tetragonal BrClF2RbSc (space group #139) | r2SCAN meta-GGA | mass per unit volume 3.229 g/cm³ | mean nearest-neighbour (NN) spacing 2.435 Å | unit cell dimension a 5.742 Å | cell length c 17.70 Å | nearest-neighbor distance averaged over Cl atoms 2.509 Å | nearest-neighbor distance averaged over Br atoms 2.636 Å